DFT results

## low-density a-InGaZnO4 (ρ = 5.53 g/cm³), In atom (neighbours O at 2.12, 2.14, 2.16, 2.17 and 2.32 Å; nearest metal Zn at 3.07 Å; 5.14 Å from the defect) at an O vacancy holding one H (charge 0; as H on metal; the missing O was bonded to 4 In; nearest metals In at 2.1 Å, In at 2.2 Å, In at 2.6 Å, In at 2.7 Å and Ga at 3.6 Å)
HSE06 on r2SCAN geometries results
remark: not checked against measurements; a learned potential made the glass; this method's Ga and In couplings were 30 to 70% too small in two measured radicals; the isotropic part lacks core polarization; this form is never the stable one in HSE06
isotropic hyperfine constant A_iso of ¹¹⁵In: 17.4 MHz
principal ¹¹⁵In hyperfine coupling constant of least magnitude: 16.7 MHz
principal hyperfine parameter A_ii of ¹¹⁵In (second largest in magnitude): 17.1 MHz
principal value of A(¹¹⁵In) with the largest magnitude: 18.3 MHz

## gaseous YCl3(AsH3), name: (arsine)trichloroyttrium
binary-encounter-Bethe (BEB) theory on Hartree-Fock orbitals with an ωB97M-V threshold results
remark: not checked against measurements; its ionization threshold is unsure; Hartree-Fock's electronic state may differ from DFT's
k_ion (Maxwellian electrons, k_BT = 2 eV): 3.5e-16 m³/s
k_ion (Maxwellian electrons, k_BT = 3 eV): 3.5e-15 m³/s
k_ion (Maxwellian electrons, k_BT = 5 eV): 2.5e-14 m³/s
k_ion (Maxwellian electrons, k_BT = 10 eV): 1.3e-13 m³/s

## amorphous 2:1:3 indium-gallium-zinc oxide, O atom (bonded to 1 Ga and 3 Zn at 1.84 to 2.11 Å), defect-free, quenched sample 2
LAK on r2SCAN geometries results
remark: such values missed their lab check; a learned potential made the glass
NQCC C_Q for ¹⁷O: -2.53 MHz

## monoclinic Ga2O3, N_O–Si_Ga pair, charge 0, on the O site with 4 Ga at 1.87 to 2.07 Å and the Ga site with 4 O at 1.84 to 1.87 Å, atom: O with 1 Si at 1.67 Å and 2 Ga at 2.04 Å, 1.7 Å from the defect
r2SCAN results
ground-state Bader charge of O: -1.50 e
Δq_Bader(O) relative to the pristine bulk: -0.20 e

## the gas-phase reaction Hf(iBu)(NMe2)3 → HfH(NMe2)3 + Me2C=CH2
ωB97M-V//PBE0-D3(BJ) results
remark: not checked against measurements
reaction enthalpy at 298 K: 100.3 kJ/mol
Gibbs free energy of reaction at 298 K and 1 bar: 50 kJ/mol
Gibbs free energy of reaction at 500 K and 1 bar: 12 kJ/mol
Gibbs free energy of reaction at 700 K and 1 bar: -25 kJ/mol

## diamond cubic Si (Fd-3m), Cl on Si's site, net spin 1 μB at charge +2 and 0 μB at charge +1
HISS results
remark: the spin is unsure; may be a broken-symmetry spin state; such values missed their lab check
FWHM at 0 K of the luminescence from electron capture by a centre of charge +2: 0.09 eV
FWHM at 0 K of the luminescence from hole capture by a centre of charge +1: 0.07 eV

## ScFeB4 (Pbam), r2SCAN structure, axes c < a < b
LAK + Boltzmann transport with a constant relaxation time results
remark: the same calculation in r2SCAN missed its lab check on Hall coefficients for a constant mean free path; a component's sign depends on the scattering that is assumed
ordinary low-field Hall coefficient R_H for B ∥ a at 295 K (negative for electrons): -1.75 ×10⁻¹⁰ m³/C
ordinary R_H (B ∥ b, B → 0, 295 K): 0.023 ×10⁻¹⁰ m³/C
low-field ordinary Hall coeff. (295 K, B ∥ c, n-type negative): -14.3 ×10⁻¹⁰ m³/C
295 K ordinary Hall coeff. (low field, avg. over directions, − for electrons, + for holes): -5.35 ×10⁻¹⁰ m³/C

## gas-phase oxidative addition Ru(Me-amd)2(CO) + H2O → RuH(Me-amd)2(OH)(CO), Me-amd: N,N'-dimethylacetamidinate
r2SCAN-D4//ωB97X-D3(BJ) results
remark: the same calculation in ωB97M-V missed its lab check on activation energies; part of the path wasn't followed, so the barrier may be higher
singlet TS enthalpy relative to isolated reactants (T = 298 K): 47.3 kJ/mol

## third intermediate in the aqueous cleavage of the Si-N bond of Si(NH2)2F-NHSiH3 (a cluster model of silicon nitride) by water (helped by H2PO4⁻), 3 further explicit waters, etchant at 1 mol/L, associative path; at this point: adduct
B3LYP-D4/C-PCM results
d(Si–N) for the bond to the leaving group: 1.760 Å
Si–O distance to the incoming group: 1.677 Å
bond angle between the newly attached and departing groups: 119 °

## α-cristobalite SiO2(101) with 4.9 single silanols per nm², W atom (in Cl3HOW; bonded to O and 3 Cl, and to 2 O of the surface) of the adsorbed product of the step O-WCl4* + H2O → O-WCl3(OH)* + HCl (earlier: WCl5 binds at O-H and loses Cl as HCl), coverage 0.61 per nm²
PBEsol ΔSCF on r2SCAN+rVV10 geometries results
remark: its lab check passed, but had no case like this; its calibration, in a metal, may not carry over; the product may have lower forms; about the mean of a spin-split line; functionals disagree widely; less sure for a transition metal in a compound
W 4f7/2 XPS peak position on a binding-energy scale zeroed at the adsorbate-free surface's vacuum level and calibrated with one measured line: 40.68 eV

## MgO (Fm-3m), Hf on Mg's site, charge +2, atom: Mg with 6 O at 2.04 to 2.17 Å, 3.1 Å from the defect
r2SCAN ΔSCF results
remark: such values missed their lab check, which had only other elements; the frozen core may make Mg's shifts 10 to 20% too large
Mg 2p core-level shift relative to the perfect crystal: 0.90 eV
initial-state term of ΔE_B(Mg 2p) (defective minus perfect crystal): 0.92 eV
screening contribution to the Mg 2p binding-energy shift with respect to the pristine crystal: -0.02 eV

## gas-phase dissociative ionization e⁻ + MoMeCl4 → MoCl4 + CH3⁺ + 2 e⁻
CCSD(T)//ωB97X-D3(BJ) results
remark: not checked against measurements; some of this molecule's thresholds have a large triples correction
thermochemical reaction threshold ΔE(0 K): 10.86 eV

## Al:ZrO2, tetragonal P42/nmc, 6.25% cation-site substitution with 1.56% compensating and 1.56% additional uncompensated O-site vacancies, stress-free, one quasi-random Zr30Al2O62 cell
LDA results
remark: not checked against measurements
short lattice constant of the pseudocubic cell: 5.009 Å
intermediate edge length of the pseudocubic cell: 5.010 Å
longest pseudocubic axis: 5.090 Å

## pristine (110) facet of Mo, ordered monolayer of the amine C10H6F17N (R-NH2 → RNH2*, R = 1H,1H,2H,2H-perfluorodecyl), 2.38 molecules per nm², 1 per cell
rev-vdW-DF2 results
remark: this kind of calculation missed its lab check; such tilts were far too large
cant angle of the chains from the surface normal: 56 °

## product complex of the gas-phase abstraction TaH3Cp2 + OH → TaH2Cp2 + H2O, doublet
PBE0-D3(BJ)//ωB97X-D3(BJ) results
remark: not checked against measurements; strong spin-orbit coupling is left out
H(298 K) − ΣH(free reactants, 298 K): -248.3 kJ/mol

## bare TiN(100) surface, ordered monolayer of the carboxylic acid C11H5F17O2 (R-COOH → RCOO* + ½ H2, R = 1H,1H,2H,2H-perfluorodecyl)
BEEF-vdW on rev-vdW-DF2 geometries results
remark: not checked against measurements; a small difference, which magnifies errors
differential reaction energy per molecule from 2.80 to 3.20 molecules/nm² (negative = favorable): -3.1 eV
differential reaction energy per molecule from 3.20 to 3.74 molecules/nm² (negative = favorable): -2.2 eV

## bare W(110), reaction AlMe3 → AlMe2* + Me* (AlMe3 = trimethylaluminium) at a full inhibitor layer of bis(dimethylamino)dimethylsilane (bound by SiMe2(NMe2)2 → SiC4H12N* + C2H6N*; 1.3 per nm²), 1.48 nm² cell
r2SCAN+rVV10 results
remark: not checked against measurements; the top may be a constrained point on the way into the layer
apparent activation energy relative to the separated reactants: -0.11 eV

## indium gallium oxide (amorphous, 1 In per 1 Ga), In atom (with a share of the trapped electrons; neighbours O at 2.06, 2.11 and 2.17 Å; nearest metal In at 2.70 Å; 5.11 Å from the defect) at interstitial H (charge -1; as a hydroxyl; nearest metals In at 2.6 Å, In at 2.7 Å, Ga at 2.8 Å, In at 2.8 Å and In at 3.0 Å)
LAK ΔSCF on r2SCAN geometries results
remark: not checked against measurements; a learned potential made the glass; the structure isn't a minimum in HSE06; metals trap two of the electrons, and in HSE06 such forms are almost never as stable as charge +1; includes a lasting rearrangement of the glass; without the cell's charged background, about 0.2 eV higher per unit of positive charge
In 3d core-level binding energy shift relative to the In average in the defect-free film: -1.04 eV

## monoanion [Sb(OH)4]⁻ in water solution, seesaw, singlet
B3LYP-D4/C-PCM with no outer waters results
shortest Sb–OH bond length: 2.046 Å
Sb–OH bond length (max): 2.206 Å

## gaseous FeCp(CO), name: carbonyl(cyclopentadienyl)iron
ωB97M-V//ωB97X-D3(BJ) results
remark: not checked against measurements; spin-contaminated
electron affinity at the fixed neutral geometry: 0.27 eV
adiabatic electron affinity EA_ad: 0.55 eV
anion vertical electron detachment energy (VEDE): 0.77 eV

## wurtzite GaN with 8.33% Zn and 8.33% Si on the cation sublattice, (0001) film at +2% biaxial strain, one quasi-random Ga40Zn4Si4N48 cell
r2SCAN results
remark: not checked against measurements
lattice parameter a: 3.233 Å
cell length c: 5.117 Å

## pristine monoclinic HfO2(-111), etch step HF(g) → F (on 1 Hf) + H (on 1 O) (HF splitting its H-F bond, starting over Hf and O), 1.31 nm² cell
HSE06-D3(BJ)//r2SCAN+rVV10 results
remark: not checked against measurements
adsorption energy of the reactant in the initial state, negative when bound: -0.28 eV
energy of the product relative to the separated reactants: -2.11 eV

## gas-phase dissociative ionization e⁻ + Mo(EtCp)2 → Mo(EtCp) + EtCp⁺ + 2 e⁻
PBE0-D3(BJ)//ωB97X-D3(BJ) results
remark: not checked against measurements; a ground state's spin is unsure
thermochemical reaction threshold ΔE(0 K): 13.21 eV

## 4H-SiC (P6_3mc), V_Si center, 4H polytype, charge -1, spin 3/2, on the hexagonal site of Si, about C3v symmetry, nucleus: Si with 4 C at 1.88 to 1.89 Å, 4.74 Å from the atom with the most spin, mean of 3 alike
HSE06 results
remark: the isotropic part lacks core polarization
Fermi-contact hyperfine coupling a for silicon-29: 0.61 MHz
²⁹Si dipolar hyperfine coupling T (A∥ = a_iso + 2T): -0.06 MHz